r2SCAN+rVV10 predicts that BiSn$_4$Sb (Pmmm, No. 47) has a bulk elastic modulus of 56 GPa.

DFT (r2SCAN) predicts that Ti5VIr2 (P-4m2) has a bulk elastic modulus of 183 GPa.

DFT (r2SCAN) gives Ga$_2$Cu$_2$PtNi$_2$ (C2/m, No. 12) a bulk elastic modulus of 178 GPa.

DFT (r2SCAN) gives Rh$_2$La$_3$Si$_4$ (C2/m, No. 12) a bulk elastic modulus of 97 GPa.